CO* → C* + O* over Si-terminated NiSi2(111) bearing 15.6 Si adatoms/nm² (1.15 nm² cell) was studied in harmonic transition-state theory on RPBE//rev-vdW-DF2 (remark: the surface itself rearranges; an adsorbed state may be short-lived; the barrier may be too high, as the path starts above the reactants' lowest state), where its log10 of the backward rate constant in site⁻¹ s⁻¹ at 300 °C and unit coverages equals 2.4.
an As-site vacancy near the interface of Al2O3 atop As-terminated In0.5Ga0.5As(001) (1.1 Å into the In0.5Ga0.5As from interface 1, the upper As-terminated (001) face of In0.5Ga0.5As against Al2O3, at a site bonded to 1 Al + 1 Ga + 1 In) was studied in HSE06 (remark: one site in one model), where its net magnetic moment (spin only) in charge state +3 equals 0.00 μ_B and its shortest Ga-In distance across the vacancy in charge state +3 equals 5.07 angstrom.
Within r2SCAN, an O atom (bonded to 2 Ga and 1 Zn; 3.97 Å from the defect) at an O vacancy holding two H (charge 0; as two H on metals; the missing O was bonded to 3 Ga; nearest metals Ga at 1.7 Å, Ga at 1.9 Å, Ga at 2.0 Å, Ga at 3.2 Å and Zn at 3.2 Å) in Ga-Zn-O in the amorphous phase (Ga:Zn at. ratio 5:1) (remark: not checked against measurements; a learned potential made the glass; includes a lasting rearrangement of the glass; with the core hole its sign may differ) is found to have an O 1s BE shift (initial state only) vs. mean O BE of the defect-free film of 0.02 eV and an O 1s binding energy shift in the initial-state approximation, relative to the same atom without the defect of -0.14 eV.
Within rev-vdW-DF2, the surface reaction Ti(CH3)Cl_ads → Ti(CH3)_ads + Cl_ads on C54-type TiSi2(131) terminated by both Si and Ti atoms (axis convention a < b < c) (remark: this method missed its lab check) is found to have an activation energy from the adsorbed reactant of 1.32 eV.
Within r2SCAN, a Ga atom (bonded to 4 O; 3.65 Å from the defect) at interstitial H (charge -1; as H on metal; nearest metals Zn at 1.6 Å, Ga at 1.7 Å, Ga at 3.2 Å, Ga at 3.5 Å and Zn at 3.6 Å) in amorphous indium gallium zinc oxide with an atomic ratio of In:Ga:Zn = 2:3:1 (remark: not checked against measurements; a learned potential made the glass; usually not the lowest form at this charge; without the cell's charged background, about 0.2 eV higher per unit of positive charge; with the core hole its sign may differ) is found to have a Ga 1s BE shift (initial state only) vs. mean Ga BE of the defect-free film of -0.39 eV and a Ga 1s binding energy shift in the initial-state approximation, relative to the same atom without the defect of 0.05 eV.
Fe_{i} in GaAs (charge +1, spin 3/2, about C3v symmetry, nucleus: As with 4 Ga at 2.39 to 2.46 Å, 5.01 Å from the atom with the most spin) was studied in DD-PBE0 on HSE06 geometries, where its arsenic-75 quadrupolar coupling constant CQ equals 36.9 MHz and its spin density integrated over the atom's Voronoi cell equals 0.008 electrons.
Ni on Y's site in cubic Y2O3 (Ia-3) (charge -2, spin 1/2, on the Y site with 6 O at a mean 2.28 Å, about C1 symmetry) was studied in PBEsol on HSE06 geometries, where its net unpaired spin on all nickel atoms combined equals 0.91 electrons, its net unpaired spin on all oxygen atoms combined equals 0.10 electrons and its net unpaired spin on all yttrium atoms combined equals -0.02 electrons.
Within r2SCAN+rVV10, a single Pb adatom on Mo(110) (remark: this method missed its lab check on metal adatoms) is found to have an Eb of the adatom relative to the free atom (negative = bound) of -4.185 eV.
Within HSE06 on r2SCAN geometries, a Ga atom (bonded to 4 O; 3.40 Å from the defect) at interstitial H (charge -1; as H on metal; nearest metals Ga at 1.7 Å, In at 2.1 Å, Ga at 2.5 Å, Ga at 3.1 Å and Ga at 3.4 Å) in In-Ga-O in the amorphous phase (In:Ga at. ratio 1:2) (remark: such values missed their lab check; a learned potential made the glass; usually not the lowest form at this charge) is found to have a gallium-71 quadrupolar coupling C_Q of 16.8 MHz.
Within RPBE on r2SCAN+rVV10 geometries, a polar Pca2_1 HfO2(001) slab between the Ti faces of two TiN(111) electrodes shorted together (8 cation planes thick, rock-salt TiN strained to fit the film, abrupt single-domain model, polarization counted from cubic fluorite, with 1 O removed for each outermost cation at its top interface) (remark: not checked against measurements; electrons in the film probably pin an interface's barrier; such voltages were far off in lab checks, mostly with the wrong sign) is found to have a (φn^top − φn^bottom)/e at zero displacement field of -0.34 V.
Within r2SCAN, a Zn atom (bonded to 4 O; 2.79 Å from the defect) at interstitial H (charge +1; as a hydroxyl; nearest metals Zn at 2.3 Å, Zn at 2.4 Å, Zn at 2.5 Å, Zn at 2.8 Å and In at 3.3 Å) in amorphous In-Zn oxide (In:Zn = 1:3) (remark: such values missed their lab check; a learned potential made the glass; includes a lasting rearrangement of the glass; the sign means little, as η is near 1) is found to have a ⁶⁷Zn quadrupole coupling C_Q (eQV_zz/h) of 25.2 MHz and an asymmetry parameter η of the electric field gradient tensor of 0.95.
The recoil ejection of Cu from the surface of Cu(100), with half a layer of Cl in fourfold hollows (c(2×2)) (kick along the outward normal to the Cu atom, which has 8 Cu-Cu and 2 Cu-Cl bonds to the surface and lies 1.66 Å below the highest atom, 1.01 nm² cell at 0 K) was studied in r2SCAN molecular dynamics (remark: not checked against measurements), where its estimated kinetic energy of outward center-of-mass motion of escaped CuCl2 for a recoil of 6.634 eV equals 0.16 eV.